Simulation summary

Q: What does PBEsol on HSE06 geometries give for the Li–S complex (Li_Al–S_N) in AlN (charge 0, spin 1/2, about Cs symmetry, nucleus: Al with 4 N at 1.89 to 1.90 Å, 2.82 Å from the atom with the most spin) (remark: the isotropic part lacks core polarization)?
A: The isotropic ²⁷Al hyperfine coupling a is 6.65 MHz and the axial ²⁷Al hyperfine coupling b (A∥ = a + 2b) is 0.44 MHz.

Q: What does PBEsol on HSE06 geometries give for Ca at the Al position (Ca_Al) in corundum (Al2O3) (charge 0, spin 1/2, about C1 symmetry, nucleus: Al with 6 O at 1.80 to 2.03 Å, 1.96 Å from the atom with the most spin) (remark: the isotropic part lacks core polarization)?
A: The isotropic ²⁷Al hyperfine coupling a is -11.4 MHz and the axial ²⁷Al hyperfine coupling b (A∥ = a + 2b) is -0.56 MHz.